{"compound": "Sr6BiSb2As", "space_group": "P21/c", "method": "r2SCAN+rVV10", "volume [Å³ per atom]": 40}